* amorphous multicomponent oxide with In, Ga and Zn cations in a mole ratio of 3:2:1, O atom (bonded to 1 In and 2 Ga; 3.47 Å from the defect) at interstitial H (charge -1; as a hydroxyl; nearest metals Ga at 2.5 Å, In at 2.7 Å, In at 2.9 Å, In at 2.9 Å and In at 3.0 Å): DFT (r2SCAN) (remark: such values missed their lab check; a learned potential made the glass; it may ionize in a larger cell; metals trap two of the electrons, and in HSE06 such forms are almost never as stable as charge +1; includes a lasting rearrangement of the glass) nuclear quadrupole coupling constant C_Q of ¹⁷O -4.33 MHz, asymmetry ηQ of the quadrupole coupling tensor 0.83
* amorphous In-Ga mixed oxide with a molar In-to-Ga ratio of 1:1, O atom (bonded to 2 Ga; 2.94 Å from the defect) at interstitial H (charge +1; as a hydroxyl; nearest metals In at 2.5 Å, In at 2.6 Å, In at 2.7 Å, Ga at 2.8 Å and Ga at 2.8 Å): HSE06 on r²SCAN geometries (remark: such values missed their lab check; a learned potential made the glass; includes a lasting rearrangement of the glass) nuclear quadrupole coupling constant C_Q of ¹⁷O -5.79 MHz
* amorphous Ga-Zn mixed oxide with a molar Ga-to-Zn ratio of 1:2, O atom (bonded to 1 Ga and 2 Zn; 3.00 Å from the defect) at an O vacancy (charge 0; the missing O was bonded to 1 Ga and 2 Zn; nearest metals Zn at 1.3 Å, Ga at 1.6 Å, Zn at 1.7 Å, Zn at 3.4 Å and Ga at 3.5 Å): DFT (r2SCAN) (remark: such values missed their lab check; a learned potential made the glass) nuclear quadrupole coupling constant C_Q of ¹⁷O 5.55 MHz, asymmetry ηQ of the quadrupole coupling tensor 0.55
* amorphous In-Ga mixed oxide with a molar In-to-Ga ratio of 2:1, O atom (bonded to 2 In and 1 Ga; to 3 In and 1 Ga without the defect; 3.68 Å from the defect) at an O vacancy holding two H (charge +2; as one H on metal and a hydroxyl; the missing O was bonded to 2 In and 1 Ga; nearest metals Ga at 1.9 Å, In at 2.2 Å, In at 2.2 Å, In at 3.4 Å and In at 3.7 Å): DFT (r2SCAN) (remark: such values missed their lab check; a learned potential made the glass) nuclear quadrupole coupling constant C_Q of ¹⁷O 4.28 MHz, asymmetry ηQ of the quadrupole coupling tensor 0.53
* amorphous Ga-Zn mixed oxide with a molar Ga-to-Zn ratio of 1:5, O atom (bonded to 2 Ga and 1 Zn at 1.85 to 1.97 Å), quenched sample no. 5, free of defects: DFT (r2SCAN) (remark: such values missed their lab check; a learned potential made the glass) nuclear quadrupole coupling constant C_Q of ¹⁷O 5.44 MHz, asymmetry ηQ of the quadrupole coupling tensor 0.75
* amorphous multicomponent oxide with In, Ga and Zn cations in a mole ratio of 1:4:1, O atom (bonded to 2 Ga and 2 Zn; 3.05 Å from the defect) at an O vacancy holding one H (charge +1; as H on metal; the missing O was bonded to 1 In, 2 Ga and 1 Zn; nearest metals Ga at 1.8 Å, In at 2.3 Å, Ga at 2.8 Å, Zn at 2.9 Å and Zn at 3.2 Å): DFT (r2SCAN) (remark: such values missed their lab check; a learned potential made the glass) nuclear quadrupole coupling constant C_Q of ¹⁷O 4.10 MHz, asymmetry ηQ of the quadrupole coupling tensor 0.61
* amorphous multicomponent oxide with In, Ga and Zn cations in a mole ratio of 1:2:1, O atom (bonded to 1 In, 2 Ga and 1 Zn at 1.92 to 2.15 Å), quenched sample no. 8, free of defects: DFT (r2SCAN) (remark: such values missed their lab check; a learned potential made the glass; the sign means little, as η is near 1) nuclear quadrupole coupling constant C_Q of ¹⁷O -1.52 MHz, asymmetry ηQ of the quadrupole coupling tensor 1
* amorphous In-Ga mixed oxide with a molar In-to-Ga ratio of 1:5, O atom (bonded to 1 In and 2 Ga; to 3 Ga without the defect; 2.58 Å from the defect) at an O vacancy (charge +2; the missing O was bonded to 1 In and 2 Ga; nearest metals Ga at 2.1 Å, Ga at 2.4 Å, In at 2.5 Å, Ga at 3.6 Å and Ga at 3.6 Å): HSE06 on r²SCAN geometries (remark: such values missed their lab check; a learned potential made the glass; includes a lasting rearrangement of the glass) nuclear quadrupole coupling constant C_Q of ¹⁷O -5.91 MHz
* amorphous In-Zn oxide (In:Zn = 2:1), O atom (bonded to 2 In and 2 Zn; 3.70 Å from the defect) at interstitial H (charge +1; as a hydroxyl; nearest metals Zn at 2.4 Å, Zn at 2.5 Å, In at 2.6 Å, Zn at 2.6 Å and Zn at 3.0 Å): DFT (r2SCAN) (remark: such values missed their lab check; a learned potential made the glass) nuclear quadrupole coupling constant C_Q of ¹⁷O -2.80 MHz, asymmetry ηQ of the quadrupole coupling tensor 0.55
* amorphous Ga-Zn mixed oxide with a molar Ga-to-Zn ratio of 2:1, O atom (bonded to 3 Ga at 1.83 to 2.03 Å), quenched sample no. 7, free of defects: HSE06 on r²SCAN geometries (remark: such values missed their lab check; a learned potential made the glass) nuclear quadrupole coupling constant C_Q of ¹⁷O 6.00 MHz
* amorphous InGaZnO4 with a low mass density of 5.53 g cm⁻³, O atom (bonded to 1 Ga and 3 Zn; 3.76 Å from the defect) at interstitial H (charge +1; as a hydroxyl; nearest metals Ga at 2.3 Å, Zn at 2.4 Å, Zn at 2.5 Å, Zn at 2.5 Å and Ga at 2.9 Å): HSE06 on r²SCAN geometries (remark: such values missed their lab check; a learned potential made the glass) nuclear quadrupole coupling constant C_Q of ¹⁷O 2.54 MHz
* amorphous In-Zn mixed oxide with a molar In-to-Zn ratio of 5:1, O atom (bonded to 4 In; 2.99 Å from the defect) at an O vacancy (charge +2; the missing O was bonded to 3 In; nearest metals In at 2.2 Å, In at 2.4 Å, In at 2.7 Å, Zn at 2.9 Å and In at 3.4 Å): LAK on r²SCAN geometries (remark: such values missed their lab check; a learned potential made the glass) nuclear quadrupole coupling constant C_Q of ¹⁷O 1.57 MHz
* amorphous multicomponent oxide with In, Ga and Zn cations in a mole ratio of 10:1:1, O atom (bonded to 2 In and 1 Zn; 3.92 Å from the defect) at an O vacancy (charge +2; the missing O was bonded to 4 In; nearest metals In at 2.1 Å, In at 2.2 Å, In at 2.5 Å, In at 2.6 Å and Zn at 3.4 Å): DFT (r2SCAN) (remark: such values missed their lab check; a learned potential made the glass) nuclear quadrupole coupling constant C_Q of ¹⁷O 4.63 MHz, asymmetry ηQ of the quadrupole coupling tensor 0.49
* amorphous In-Ga-Zn oxide (In:Ga:Zn = 2:3:1), O atom (bonded to 3 In and 1 Ga at 1.90 to 2.41 Å), defect-free, quenched sample 5: HSE06 on r²SCAN geometries (remark: such values missed their lab check; a learned potential made the glass) nuclear quadrupole coupling constant C_Q of ¹⁷O -3.09 MHz
* amorphous In-Zn mixed oxide with a molar In-to-Zn ratio of 1:2, O atom (bonded to 2 In and 2 Zn; to 2 In and 1 Zn without the defect; 3.90 Å from the defect) at an O vacancy holding two H (charge 0; as two H on metals; the missing O was bonded to 2 In and 1 Zn; nearest metals Zn at 1.8 Å, In at 1.9 Å, In at 2.4 Å, In at 3.1 Å and Zn at 3.6 Å): HSE06 on r²SCAN geometries (remark: such values missed their lab check; a learned potential made the glass) nuclear quadrupole coupling constant C_Q of ¹⁷O 3.02 MHz
* amorphous form of Ga2O3, O atom (bonded to 3 Ga; to 4 Ga without the defect; 2.35 Å from the defect) at an O vacancy (charge 0; the missing O was bonded to 4 Ga; nearest metals Ga at 2.0 Å, Ga at 2.1 Å, Ga at 2.3 Å, Ga at 2.3 Å and Ga at 3.1 Å): DFT (r2SCAN) (remark: such values missed their lab check; a learned potential made the glass) nuclear quadrupole coupling constant C_Q of ¹⁷O 4.52 MHz, asymmetry ηQ of the quadrupole coupling tensor 0.17